Computed values

compound; system; functional; remark; A_iso(¹⁷O) [MHz]; ¹⁷O hyperfine coupling Axx (smallest-magnitude principal value) [MHz]; ¹⁷O HFC tensor principal value of intermediate magnitude [MHz]; largest-magnitude principal value of the ¹⁷O hyperfine tensor [MHz]
a-InGaZnO (In:Ga:Zn = 1:3:6); "O atom (neighbours Ga at 1.79 Å (which has 4 O), Zn at 1.97 Å (4 O), Zn at 1.97 Å (5 O); 2.46 Å from the defect) at interstitial H (charge 0; as H on metal; nearest metals Ga at 1.8 Å, Ga at 2.5 Å, Zn at 2.7 Å, Zn at 3.1 Å and Zn at 3.3 Å)"; r²SCAN; "a learned potential made the glass; this form is never the stable one in HSE06"; -9.0; 2.6; 2.9; -32.3